face-centered cubic Al, external pressure of 8 GPa by r²SCAN -> length of lattice vector a 3.894 Å, density ρ 3.036 g/cm3, average distance from each atom to its closest neighbor 2.753 Å, shortest Al–X distance (X in the first shell) 2.753 Å, longest Al bond length in the first coordination shell 2.753 Å, relative change in volume ΔV/V_0 -7.018 %; vs experiment: Al (fcc, Fm-3m) at ambient pressure: a = 4.05 Å (298 K, X-ray diffraction), density = 2.7 g/cm³
ordered GaSe0.75S0.25 (space group No. 156) by GW (G0W0 from PBE) -> calculated bandgap energy 1.85 eV